PbBi2Po2Te2 [R-3m]; r2SCAN+rVV10; lowest optic-mode frequency ω_opt,min 28 cm^-1; maximum zone-center phonon frequency with LO-TO splitting 130 cm^-1
Tl3(HSeO3)(SeO4)·2H2O [P1]; r2SCAN+rVV10; mean atomic volume 14.3 Å³/atom